DFT results

crystal, symmetry, case, method, remark, surface energy σ [J/m^2]
PtTiS4, P3m1, (01-13) surface, r2SCAN+rVV10, -, 0.80
tetragonal CuNi₂Ti(100), I4/mmm, non-spin-polarized, r2SCAN, -, 2.55
FeB-type HfSi(211), -, -, r2SCAN, -, 1.86
rhombohedral HfOs₄Sc₂W(01-15), R-3m, -, r2SCAN, -, 2.85
TlGa3Mo3O11, P63mc, (10-13) surface, r2SCAN, may be polar, 1.60
YB2C2, Pbam, (011) surface, r2SCAN, -, 2.17
Cu6Au3Si, C2/m, (111) surface, r2SCAN, -, 1.21
rhombohedral Bi₈Se₉(01-15), R-3m, -, r2SCAN+rVV10, perhaps lowered by a distortion, 0.48
monoclinic HO₄PbV(010), Pc, -, r2SCAN+rVV10, -, 0.29
perovskite GdO₃Sc(121), -, -, r2SCAN, -, 1.34
rhombohedral Cs₃Pd₂(02-21), R-3, -, r2SCAN, may be polar, 0.14
tetragonal As₄Be₂SiSn(123), I-4, -, r2SCAN, may be polar, 0.98
cubic HfMo₇(211), Im-3m, -, r2SCAN, -, 2.97
LiMg4RhF12, Cmm2, (100) surface, r2SCAN, -, 0.80
trigonal MoSeTe(0001), P321, -, r2SCAN+rVV10, -, 0.15
rhombohedral Al₂Ge₃Se₂(0001), R-3m, -, r2SCAN+rVV10, -, 0.12
tetragonal Se₂Si(110), I-42d, -, r2SCAN+rVV10, -, 0.67
Ti4N5H, I4, (001) surface, r2SCAN, -, 1.43
Na23Sb7S32, C2, (001) surface, r2SCAN, perhaps lowered by a distortion, 0.46
trigonal NTa₂Zn(0001), P-3m1, -, r2SCAN, -, 1.24
β-BFe(211), Pnma, -, r2SCAN, -, 2.41
tetragonal C₄GaPSi₂(114), I-42m, -, r2SCAN, may be polar, 3.11
cubic FeMnSiV(111), F-43m, non-spin-polarized, r2SCAN, -, 3.59
triclinic Mo₂O₃₆RuSbSc₁₇(001), P1, -, r2SCAN, -, 0.85
orthorhombic Ba₂S₃Zn(111), Pnma, -, r2SCAN, -, 0.57
Cs2Pt2In, Ibam, (110) surface, r2SCAN+rVV10, -, 0.33
B2 RhGa, Pm-3m, (211) surface, r2SCAN, -, 1.49
L10 FePt(101), -, -, r2SCAN, -, 1.85
Ta4C3, R3m, (10-14) surface, r2SCAN, -, 2.75
orthorhombic B₃ReTi(131), Cmcm, -, PBEsol, -, 2.65
rhombohedral MgRu₇Ti₆(4-3-11), R-3, -, r2SCAN, -, 2.90
cubic Ni₂SiZn₃(100), Fd-3m, non-spin-polarized, r2SCAN, -, 1.49